Formula & Space group & Case & Theory & Remark & Result \\
\hline
Ti$_5$Si$_3$ (pentatitanium trisilicide) & P6$_3$/mcm, #193 & Cd$_{\mathrm{i}}$ migration & r2SCAN & a structure wasn't relaxed in its final electronic state & transition-state cadmium magnetic moment 0 μB; saddle-point relaxation volume 22.9 Å^3; shortest Cd-Ti interatomic distance at the saddle point 2.36 Å; shortest Cd-Si interatomic distance at the saddle point 2.89 Å \\
Ti2N & P42/mnm & Cd on N's site & r2SCAN & - & Cd magnetic moment 0 μB; defect relaxation volume 17.1 Å^3; minimum Cd-Ti distance 2.36 Å; minimum Cd-N distance 2.70 Å \\